At the HSE06-D3(BJ)//r²SCAN+rVV10 with a ωB97M-V cluster correction level, the etch step (*O)2SiF2 + HCOOH(g) → (*O)SiF2(OCHO) + *OH (HCOOH breaking the Si-O back bond; once the site has reacted with 1 HF) on amorphous SiO2 surface with a coverage of 4.1 OH/nm² (at the Si that starts bonded to F at 1.57, F at 1.58, O at 1.60 and O at 1.61 Å, whose 1.61 Å bond breaks, 1.45 nm² cell) (remark: r2SCAN+rVV10 missed its lab check on barriers; one patch of a glass that a learned potential made; one site of one small amorphous model; the surface is metastable, as it has a lower form) shows an activation energy from the adsorbed state of 0.89 eV, a ΔE‡ measured from the separated reactants of 0.23 eV and a reverse barrier height of 0.10 eV. At the HSE06 ΔSCF on r²SCAN geometries level, a hydrogen interstitial neighboring a magnesium atom occupying a hafnium lattice site in monoclinic hafnium oxide (P2_1/c) (charge -1, atom: O with 1 H at 0.99 Å, 2 Hf at 2.13 to 2.23 Å and 1 Mg at 2.25 Å, 1.0 Å from the defect) (remark: such values missed their lab check) shows an O 1s binding energy shift with respect to the corresponding site in the pristine bulk of 1.30 eV and an O 1s XPS chemical shift vs. the mean of all oxygen sites in the defect-free crystal of 1.04 eV. At the r²SCAN+rVV10 level, a vacuum-separated ZrO2 (111) slab containing 3 cation layers and constructed from the monoclinic structure (space group P21/c) (with 4 × (O replaced by 2 F) on each face per 49 Å² cell) (remark: not checked against measurements) shows a mean d(cation–F) for 1-coordinate F at the surface of 1.90 angstrom, an average net Bader charge of F with 1 cation neighbor at the surface of -0.66 e, an average bond length d_avg of surface F coordinated to 2 metal atoms of 2.14 angstrom, a mean Bader charge of 2-coordinate fluorine at the surface of -0.74 e, an average bond length d_avg of surface F coordinated to 3 metal atoms of 2.21 angstrom and a mean Bader charge of 3-coordinate fluorine at the surface of -0.78 e. At the PBEsol level, Ce-doped polar orthorhombic HfO2 (Pca2₁) with Ce on 6.25% of cation sites ((001) film at +3% biaxial strain, one quasi-random Hf30Ce2O64 cell, single domain, axis 1 the long one and 3 along the polarization as counted from fluorite) (remark: not checked against measurements) shows a piezoelectric coefficient e33 of -2.53 C/m2, a piezoelectric coefficient e31 of -4.04 C/m2, a piezoelectric coefficient e32 of -2.23 C/m2, a piezoelectric coefficient e15 of -0.79 C/m2 and a piezoelectric coefficient e24 of 0.29 C/m2. According to r²SCAN, an O atom (bonded to 1 In, 1 Ga and 1 Zn; 3.06 Å from the defect) at an O vacancy holding two H (charge 0; as two H on metals; the missing O was bonded to 3 In and 1 Zn; nearest metals In at 2.1 Å, In at 2.3 Å, Zn at 2.3 Å, In at 2.4 Å and Zn at 2.9 Å) in amorphous InGaZnO4 (remark: not checked against measurements; a learned potential made the glass; includes a lasting rearrangement of the glass; with the core hole its sign may differ) has a ΔEB(O 1s, initial state) with respect to the pristine-film O average of -0.41 eV and an initial-state O 1s core-level binding energy shift relative to the same atom in the defect-free structure of -0.02 eV. According to RPBE on r²SCAN geometries, a neutral vacant aluminum site in TiAl3 (titanium trialuminide) (I4/mmm) (rich limits set by the pure elements or spontaneous vacancies, ignoring other compounds) (remark: not checked against measurements) has a formation energy under Ti-rich conditions of 1.76 eV and a formation energy under Al-rich conditions of 2.28 eV. At the r²SCAN+rVV10 level, a gain peak (mostly the C-H stretch of CH3 bonded to N; the highest in wavenumber of 4 such) in the infrared difference spectrum (after less before, reacting groups only, field normal to the surface, 20 cm-1 line width) of the step Hf(NMe2)4 → Hf(NMe2)3* + NMe2* on Ru(0001) with no preadsorbed species (1.0 nm² cell) (remark: not checked against measurements; the product may have lower forms) shows a height-matched single-line IR intensity gained per simulation cell of 1.6 km/mol. At the r²SCAN level, GaN (P63mc) (wurtzite structure, under a constant hydrostatic pressure of 8 GPa, in tension along [0001], other stresses relaxed, stress and strain counted from the hydrostatic state) shows a min. Ga-N distance at max. stress (neighbors defined at zero strain) of 1.93 angstrom and a largest separation of initially neighbouring gallium and nitrogen atoms at the highest stress reached of 2.22 angstrom. At the RPBE-D3//r²SCAN+rVV10 level, atomic H adsorbed on Si(110), with one H on each top Si atom (coverage 0.80 per nm²) (remark: not checked against measurements; at best metastable, as a reacted form is lower in r2SCAN+rVV10; a bond of the surface opens) shows a binding energy to the surface (negative if bound) of -0.99 eV and an adsorption energy with respect to 1/2 H2(g) of 1.29 eV. At the HSE06 on r²SCAN+rVV10 geometries level, α-PbO2-type TiO2 with 1 Er for Ti and 1 F for O in 8 formula units (lowest arrangement found, stress-free, space group P1) (remark: not checked against measurements; the α-PbO2-type cell's phonons weren't tested; 4f levels left out) shows a calculated VBM–CBM gap of 4.33 eV. At the r²SCAN+rVV10 level, P substituting for Si at the coincidence interface of Si-terminated CoSi2(111) with two sheets of graphene (one solute atom per 1.10 nm², matched at 3:7 surface cells, rotated by 10.9°, graphene strained by 0.1% and 0.1%) (remark: not checked against measurements; an idealized interface, with no sites tried inside the graphene) shows a ΔEFS of a substitutional solute, bulk CoSi2 site to CoSi2 fracture surface (negative if bound) of -0.81 eV. According to LAK on r²SCAN geometries, crystalline InGaZnO4 (R3m) at a substitutional W doping level of 1.4×10²¹/cm³ (In-site fraction 11.1%) (crystal with Ga and Zn in separate layers, periodic array of neutral dopants, at the undoped r2SCAN lattice, site symmetry m, no spin-orbit coupling) (remark: not checked against measurements; dopant states pin the Fermi level, so the carrier count is an estimate) has a net magnetisation per impurity atom of 2.71 μ_B, a site-projected magnetic moment of W of 2.09 μ_B and a magnetic moment on the atoms neighboring W of 0.03 μ_B. At the ωB97M-V/SMD//B3LYP-D4 level, the aqueous oxidation of the Si-Si bond of Si(SiH3)F2-SiH3 (a cluster model of silicon) by H2O2 with H3O⁺ (3 further explicit waters, etchant at 1 mol/L, its parts already together, multistep oxidation) (remark: this method missed its lab check) shows a Gibbs energy of activation at 25 °C taken as the largest increase from the reactants or any preceding minimum of 83.3 kJ/mol and a log10 of the per-bond transition state theory rate in s⁻¹ at 25 °C with 1 M preformed etchant complex of -1.8. According to r²SCAN+rVV10, bis(ethylbenzene)molybdenum adsorbed on a full inhibitor layer of trimethoxy(propyl)silane (bound by Si(nPr)(OMe)3 → SiC5H13O2* + CH2O* + ½ H2; 2.0 per nm²), less one molecule per cell, on Mo (110), bare (1.54 nm² cell) has a closest C···Mo contact, C of the molecule to Mo of the surface of 2.27 angstrom, a precursor Mo height relative to the top of the undisturbed layer (highest heavy atom) of -1.1 angstrom and a total Bader charge of the adsorbed molecule of -0.60 e. At the r²SCAN level, the Σ21 (4-21)[11-2] symmetric tilt grain boundary in rock-salt MgO (remark: from thin grains and few k-points, so it can be tenths of an eV off) shows a highest occupied level vs. bulk VBM of 0.10 eV and a lowest unoccupied level relative to the bulk CBM of -1.55 eV. At the r²SCAN + Landauer transport level, the Cl-on-Ru substitutional defect at a CsCl-type RuAl Σ5 (310)[001] symmetric tilt CSL boundary (3.55 solute atoms per nm²) (remark: this method missed its lab check on pure metals' clean boundaries; may not be converged) shows an increase in resistance-area product over the clean boundary of 0.050 fΩ m², a specific resistance (resistance × area) of 2.44 fΩ m², a 1 − T̄ (T̄ = mean electron transmission probability) of 76.1 % and a Landauer conductance per unit area of 0.3122 ×10¹⁵ S/m².